Task: estimate the ωB97M-V//ωB97X-D3(BJ) result for the gas-phase dissociation SiH3(CH2tBu) → SiH3 + CH2tBu (remark: not checked against measurements).
Answer: bond dissociation energy at 0 K 3.68 eV

Task: estimate the r²SCAN+rVV10 result for the reaction Hf* + F* + SiCl4(g) → HfCl* + SiFCl3(g) at the added Hf atom (originally bonded to 6 F) on HfF4(100) with a single extra HfF4 formula unit (1.52 nm² cell) (remark: not checked against measurements).
Answer: reaction energy of the ligand's uptake -0.29 eV

Q: What does r²SCAN+rVV10//rev-vdW-DF2 give for SiF2CH3 adsorbed on the Si-terminated Mo5Si3(110) surface (remark: the same calculation in rev-vdW-DF2 missed its lab check)?
A: The formation energy (against CH4(g), SiH4(g), HF(g) and H2(g)) is -3.39 eV.

Task: estimate the DFT-PBEsol result for TiRh3 [Pm-3m] (remark: not checked against measurements).
Answer: product ρλ of resistivity and mean free path (constant mean free path) 6.87 ×10⁻¹⁶ Ω m²

Task: estimate the HISS result for H_i close to the Si(111)–SiO2 boundary (0.1 Å into the amorphous SiO2 from interface 2, bonded to 2 Si at charge +1, bonded to 1 Si at charge -1, Fermi level at the VBM of Si, against H2 molecules) (remark: one site in one model; not checked against measurements).
Answer: formation energy (charge +1) 0.35 eV, formation energy (charge 0) 1.48 eV and formation energy (charge -1) 2.64 eV

Task: estimate the B2GP-PLYP-D3(BJ)//ωB97X-D3(BJ) result for the reaction InF2I(g) → InF2(g) + I(g) (remark: not checked against measurements).
Answer: bond dissociation energy at 0 K 2.62 eV

Task: estimate the DFT-r2SCAN result for 3C-SiC:In (F-43m, [In] = 1.8×10²¹ cm⁻³, 3.7% of Si sites) (periodic array of neutral dopants, at the undoped r2SCAN lattice, no spin-orbit coupling) (remark: not checked against measurements; its carriers are neither clearly free nor bound; the valence band edge is ill-defined).
Answer: computed mean energy of the minority-spin impurity band in the gap (above the valence band edge) 0.22 eV, computed bottom of the minority-spin impurity band in the gap (above the valence band edge) -0.06 eV, computed top of the minority-spin impurity band in the gap (above the valence band edge) 0.47 eV, filling of the minority-spin impurity band in the gap 54 %, share on In of the minority-spin impurity band in the gap 15 % and share on In's neighbors of the minority-spin impurity band in the gap 35 %

Task: estimate the DFT-r2SCAN result for an In atom (bonded to 6 O; 3.97 Å from the defect) at interstitial H (charge +1; as a hydroxyl; nearest metals In at 2.5 Å, Zn at 2.6 Å, In at 2.8 Å, In at 2.8 Å and Zn at 2.8 Å) in amorphous indium gallium zinc oxide with an atomic ratio of In:Ga:Zn = 3:1:1 (remark: not checked against measurements; a learned potential made the glass; includes a lasting rearrangement of the glass; without the cell's charged background, about 0.2 eV higher per unit of positive charge; with the core hole its sign may differ).
Answer: initial-state In 1s binding-energy shift (relative to its element's mean in the defect-free film) -0.04 eV and initial-state In 1s binding-energy shift (relative to the same atom without the defect) -0.13 eV

Q: What does DFT-r2SCAN give for an O atom (bonded to 4 Zn; 3.61 Å from the defect) at interstitial H (charge -1; as a hydroxyl; nearest metals Ga at 2.3 Å, Ga at 2.5 Å, Ga at 2.6 Å, Zn at 3.1 Å and Zn at 3.1 Å) in amorphous Ga-Zn-O with Ga:Zn = 1:2 (remark: not checked against measurements; a learned potential made the glass; metals trap two of the electrons, and in HSE06 such forms are almost never as stable as charge +1; without the cell's charged background, about 0.2 eV higher per unit of positive charge; with the core hole its sign may differ)?
A: The initial-state O 1s binding-energy shift (relative to its element's mean in the defect-free film) is -0.42 eV and the initial-state O 1s binding-energy shift (relative to the same atom without the defect) is -0.07 eV.

Task: estimate the optB88-vdW//PBE0-D3(BJ) result for the gas-phase reaction Al(C2H5)2(EtCp) → Al(C2H5)2(CH3) + cyclo[C(CH2)CHCHCHCH] (remark: not checked against measurements).
Answer: reaction enthalpy at 298 K 137.1 kJ/mol

Task: estimate the RPBE//r²SCAN+rVV10 result for the reaction O-H* + Sn(iPr)(NMe2)3 → O-Sn(iPr)(NMe2)2* + HNMe2 (first ligand exchange) on hydroxylated wurtzite ZnO(0001) (5.6 bridging OH nm⁻²) (1.08 nm² cell) (remark: not checked against measurements; the polar slab has an unscreened field).
Answer: adsorption energy before reaction (negative if bound) 0.65 eV, reaction energy (from the separated reactants to the separated products) -0.29 eV, reaction energy (from the separated reactants to the separated products, at the best site found) 0.14 eV, reaction energy (from the separated reactants to the adsorbed products, before desorption) 0.17 eV and desorption energy of the gaseous product -0.45 eV

Q: What does DFT-r2SCAN give for an O atom (bonded to 3 In and 1 Zn; to 2 In and 2 Zn without the defect; 2.08 Å from the defect) at an O vacancy holding one H (charge -1; as H on metal; the missing O was bonded to 1 In, 1 Ga and 2 Zn; nearest metals Zn at 2.0 Å, Ga at 2.0 Å, In at 2.1 Å, Zn at 2.3 Å and Zn at 3.4 Å) in amorphous indium gallium zinc oxide with an atomic ratio of In:Ga:Zn = 1:1:2 (remark: such values missed their lab check; a learned potential made the glass; it may ionize in a larger cell; metals trap two of the electrons, and in HSE06 such forms are almost never as stable as charge +1)?
A: The quadrupole coupling C_Q of ¹⁷O is 1.55 MHz and the field-gradient asymmetry η is 0.88.

Q: What does rev-vdW-DF2 give for Ir_Al in Al3Sc(111) (Al/Sc-terminated, site depth 2.5 Å) (remark: this method missed its lab check on pure metals)?
A: The substitution energy (Ir taken from solid Ir, Al returned to solid Al) is -0.80 eV and the segregation energy (from the like site 4.9 Å deep, negative if this site is favored) is 0.11 eV.

Task: estimate the DFT-r2SCAN result for P substituting for Si neighboring N substituting for C in 4H-carborundum [P63mc] (in its lowest form at each charge) (remark: not checked against measurements).
Answer: lowest principal value of the elastic dipole (positive if it expands the crystal) (charge 0) -4.5 eV, middle principal value of the elastic dipole (positive if it expands the crystal) (charge 0) -3.8 eV and highest principal value of the elastic dipole (positive if it expands the crystal) (charge 0) 10.1 eV

Task: estimate the ωB97X-D3(BJ) result for gaseous RuO3F⁺ (singlet, cation of: fluorotrioxoruthenium).
Answer: Ru-O distance (center to ligand) 1.624 Å, Ru-F distance 1.775 Å, F-Ru-O angle 109 degrees and O-Ru-O angle 110 degrees

Task: estimate the ωB97M-V/SMD//B3LYP-D4 result for the aqueous cleavage of the Si-N bond of Si(NH2)2(OH)-NHSiH3 (a cluster model of silicon nitride) by HF2⁻ with NH4⁺ (3 further explicit waters, etchant at 1 mol/L, its parts already together, associative path) (remark: this method missed its lab check).
Answer: Gibbs energy of the reactant complex relative to the separated reactants (25 °C) 5.0 kJ/mol, Gibbs energy of the first transition state relative to the separated reactants (Si-F forms, 25 °C) 25.7 kJ/mol, Gibbs energy of the first intermediate relative to the separated reactants (adduct, 25 °C) -31.1 kJ/mol, Gibbs energy of the second transition state relative to the separated reactants (H transfer, 25 °C) -17.2 kJ/mol, Gibbs energy of the second intermediate relative to the separated reactants (adduct, 25 °C) -23.1 kJ/mol and Gibbs energy of the third transition state relative to the separated reactants (Si-F forms, 25 °C) 5.1 kJ/mol

Task: estimate the r²SCAN + Boltzmann transport with a constant mean free path result for Li2Pd3B [P4332] (r2SCAN structure) (remark: not checked against measurements).
Answer: transverse orbital magnetoresistance Δρ/ρ (averaged over three axes, with field times mean free path at 100 T nm) 3.3 %, transverse orbital magnetoresistance Δρ/ρ (averaged over three axes, with field times mean free path at 1000 T nm) 100 %, longitudinal orbital magnetoresistance Δρ/ρ (averaged over three axes, with field times mean free path at 100 T nm) 1.5 % and longitudinal orbital magnetoresistance Δρ/ρ (averaged over three axes, with field times mean free path at 1000 T nm) 21 %

Q: What does DFT-r2SCAN give for an O atom (bonded to 3 Ga; 2.69 Å from the defect) at an O vacancy holding two H (charge 0; as two H on metals; the missing O was bonded to 3 Ga; nearest metals Ga at 1.8 Å, Ga at 1.8 Å, Ga at 2.5 Å, Ga at 3.1 Å and Ga at 3.5 Å) in a-Ga2O3 (remark: not checked against measurements; a learned potential made the glass; with the core hole its sign may differ)?
A: The initial-state O 1s binding-energy shift (relative to its element's mean in the defect-free film) is -0.34 eV and the initial-state O 1s binding-energy shift (relative to the same atom without the defect) is 0.00 eV.

Q: What does DLPNO-CCSD(T)/CBS//B3LYP-D4 plus ωB97M-V/SMD solvation with no outer waters give for the aqueous-phase ligand exchange [Zn(H2O)6]²⁺ + C6H5O⁻ → [Zn(C6H5O)(H2O)5]⁺ + H2O (ligand, in any protonation state: phenolate) (remark: the same calculation in ωB97M-V/SMD missed its lab check; the method's mean absolute error on like measurements is 9.5 log units)?
A: The log10 of the binding constant at 25 °C is 8.4.

Task: estimate the DFT-PBEsol result for the band of the Ge-Cl stretch of Cl bonded to Ge (mixed with the motion of the slab's own bonds; 8 modes per cell) on Cl–Ge(100)(2×1) with one Ge–Cl bond per dimer atom (1.3 nm² cell) (remark: not checked against measurements).
Answer: infrared intensity (per cell, field normal to the surface) 57 km/mol

Task: estimate the r²SCAN+rVV10 result for the reaction Hf* + 4 F* → Hf vacancy + HfF4(g) at a top Hf atom (originally bonded to 5 F and 1 O) on F-covered amorphous HfO2 (6.7 F atoms/nm²) (1.19 nm² cell) (remark: not checked against measurements; one patch of a glass that a learned potential made; the surface is metastable, as it has a lower form).
Answer: desorption energy of the etch product 4.32 eV

Task: estimate the r²SCAN+rVV10 result for polar orthorhombic (Pca21) Hf0.5Zr0.5O2 with Mg on 3.12% of the cation sites and compensating vacancies on 1.56% of the O sites ((001) film at +2% biaxial strain, one quasi-random Zr16Hf15MgO63 cell).
Answer: effective coordination number of Mg 5.1, mean bond length of Mg 2.091 Å, effective coordination number of Hf 6.6, mean bond length of Hf 2.139 Å, effective coordination number of Zr 6.5 and mean bond length of Zr 2.153 Å

Task: estimate the r²SCAN+SOC + Boltzmann transport with a constant mean free path result for L21 AgAuZn2 (r2SCAN structure) (remark: the same calculation in r2SCAN missed its lab check).
Answer: apparent carrier density from the size of the mean Hall coefficient at 295 K 12.0 ×10²² cm⁻³ and Hall mobility at 295 K per nm of mean free path 0.599 cm²/(V s)

Task: estimate the r²SCAN ΔSCF result for an O atom (neighbours Ga at 1.85 Å (which has 3 O), Ga at 1.93 Å (4 O), Zn at 2.02 Å (4 O), Zn at 2.49 Å (5 O); 2.69 Å from the defect) at an O vacancy holding one H (charge +1; as H on metal; the missing O was bonded to 1 In, 1 Ga and 2 Zn; nearest metals Ga at 1.7 Å, In at 2.2 Å, Zn at 2.9 Å, Zn at 3.0 Å and Zn at 3.0 Å) in amorphous indium gallium zinc oxide with an atomic ratio of In:Ga:Zn = 3:1:2 (remark: not checked against measurements; a learned potential made the glass; includes a lasting rearrangement of the glass; without the cell's charged background, about 0.2 eV higher per unit of positive charge).
Answer: core-level O 1s binding-energy shift (relative to its element's mean in the defect-free film) 0.46 eV

Q: What does r²SCAN+rVV10 give for one Bi atom on free-standing monolayer h-BN with a divacancy (remark: this method missed its lab check)?
A: The binding energy (at its deepest site, against the free atom, positive if bound) is 4.93 eV, the energy relative to the free atom (at the transition state for passing through) is -2.26 eV, the energy relative to bulk Bi (at its deepest site) is -2.38 eV, the energy relative to bulk Bi (at the transition state for passing through) is 0.29 eV, the energy relative to an adatom on the pristine sheet (at its deepest site) is -4.75 eV and the energy relative to an adatom on the pristine sheet (at the transition state for passing through) is -2.08 eV.

Q: What does DFT-HSE06 give for copper atom replacing indium in a free-standing InSe monolayer (remark: such sites, shapes and spins missed their lab check)?
A: The net spin moment (charge +2) is 0.0 μB, the distance from the Cu atom to its nearest neighbour, Se (charge +2) is 2.33 Å, the Bader charge of the Cu atom (charge +2) is 0.35 e, the net spin moment (charge +1) is 1 μB, the distance from the Cu atom to its nearest neighbour, Se (charge +1) is 2.31 Å and the Bader charge of the Cu atom (charge +1) is 0.51 e.

Q: What does LAK on r²SCAN geometries give for an H atom (neighbours Zn at 1.62 Å (which has 3 O), In at 2.13 Å (5 O), In at 2.23 Å (5 O); nearest O at 2.49 and 2.62 Å) at an O vacancy holding one H (charge +1; as H on metal; the missing O was bonded to 3 In and 1 Zn; nearest metals Zn at 1.8 Å, In at 2.1 Å, In at 2.3 Å, In at 2.6 Å and In at 3.4 Å) in amorphous In-Zn-O with In:Zn = 2:1 (remark: such values missed their lab check, which had only other elements; a learned potential made the glass)?
A: The quadrupole coupling C_Q of ²H is 0.059 MHz and the field-gradient asymmetry η is 0.47.

Q: What does CCSD(T)//ωB97X-D3(BJ) give for the gas-phase dissociative electron attachment e⁻ + BH2Ph → BH2 + Ph⁻ (remark: not checked against measurements)?
A: The thermochemical threshold energy at 0 K is 4.01 eV.

Task: estimate the rev-vdW-DF2 result for SiCl2N(CH3)2(ads) on hex. MoSi2(10-11) (Si-term.).
Answer: shortest bond from adsorbate N to surface Si 2.02 Å, shortest bond from adsorbate Si to surface Mo 2.50 Å, shortest bond from adsorbate Si to surface Si 2.75 Å, C-N bond length within the adsorbate 1.49 Å, N-Si bond length within the adsorbate 1.94 Å and longest Si-Cl bond length within the adsorbate 2.14 Å

Q: What does r²SCAN-D4//PBE0-D3(BJ) give for the gas-phase reaction BEt3 + NH3 → BEt2(NH2) + C2H6 (remark: not checked against measurements; the barrier from the reactants' complex may be much higher)?
A: The activation enthalpy at 298 K (one step, from separated reactants) is 78.2 kJ/mol.

Q: What does PBEsol on r²SCAN geometries give for Sn on Si's site in TiSi2 [Fddd] (remark: not checked against measurements)?
A: The solution energy (against bulk Sn and bulk Si) is 1.43 eV.

Task: estimate the PBEsol + Boltzmann transport with a constant mean free path result for hafnium tritelluride (HfTe3) [P21/m] (r2SCAN structure, axes b < a < c) (remark: the same calculation in r2SCAN missed its lab check; without dispersion, so weakly bound layers or chains may lie too far apart; so anisotropic that a polycrystal's value can lie far from the mean; numerically unsure, as it hardly conducts in one direction).
Answer: ordinary weak-field Hall coefficient at 295 K (negative if electron-like) (averaged over directions) -10.4 ×10⁻¹⁰ m³/C